MgBi2Te4 (space group R-3m); r²SCAN+D3(BJ) (remark: doubtful); electron effective mass m* 0.16 mₑ
Pb5SnTe6 (space group C2/m); HSE06 (remark: doubtful); electron effective mass m* 0.14 mₑ
MnC2O6 (space group R-3, #148); rVV10 (remark: doubtful); electron effective mass m* 1.63 mₑ
As2O3 (space group C2, #5), two-dimensional structure, 4L; r²SCAN+D3(BJ); electron effective mass m* 1.26 mₑ
Li2MgTiO4 (space group I-4m2); HSE06 (remark: doubtful); electron effective mass m* 0.75 mₑ
MgZn5Se4Te2 (space group P31m, #157); GLLB-SC; electron effective mass m* 0.14 mₑ
sodium lithium strontium phosphide (Na2Li2SrP2) (space group R-3m, #166); r2SCAN; electron effective mass m* 0.42 mₑ
K2SCl4Br2 (space group I4/m, #87); LDA; electron effective mass m* 0.57 mₑ
Cs8AgAu3Bi4 (space group C2/m); r2SCAN; electron effective mass m* 0.23 mₑ
ordered In0.25Al0.75As0.25Sb0.75 (space group Cm, #8); PBEsol; electron effective mass m* 0.08 mₑ
ordered BaAl1.5Ga0.5Se4 (space group Pm, #6); LDA; electron effective mass m* 0.52 mₑ
tetragonal BiOCl (space group P4/nmm); rev-vdW-DF2; electron effective mass m* 0.38 mₑ